Calculated properties

orthorhombic MnRhO₅Se in Pmma; r2SCAN+U+rVV10; magnetization M: 0.40 μB/atom
tetragonal Nb₇Ge₃ in I4/mcm; r2SCAN meta-GGA; formation energy from the elements: -0.35 eV atom⁻¹
tetragonal PtCu₄O₅ in P4₂/m; r2SCAN+U+rVV10; energetic preference for ferromagnetism over the lowest-lying alternative ordering: -32 meV per magnetic atom
Mn4Rh2IrGa in I-4m2, (114) surface; r2SCAN meta-GGA; work function Φ: 4.68 eV
ScFeSi in Pnma; r2SCAN meta-GGA; largest atomic magnetic moment: 2.43 μ_B; J_s: 0.00 T; magnitude of the spin polarisation of the Fermi-level density of states: 0.00 %; energetic preference for ferromagnetism over the lowest-lying alternative ordering: -38 meV per magnetic atom
hexagonal PbCo in P6₃/mmc; r2SCAN meta-GGA (remark: the magnetic order is undecided); largest atomic magnetic moment: 1.45 μ_B; J_s: 0.00 T; magnitude of the spin polarisation of the Fermi-level density of states: 0.00 %; energetic preference for ferromagnetism over the lowest-lying alternative ordering: -2 meV per magnetic atom
monoclinic Ge₂TaO₆ in C2; r2SCAN meta-GGA; mass per unit volume: 5.89 g/cc; energy above the convex hull of competing phases: 65 meV/atom; cohesive energy: 5.84 eV atom⁻¹
tetragonal MoZnO₄ in I-4, spin-restricted; r2SCAN meta-GGA; theoretical electronic band gap: 4.82 eV; vs measured: MoZnO4 (wolframite, P2/c): band gap 3.22 eV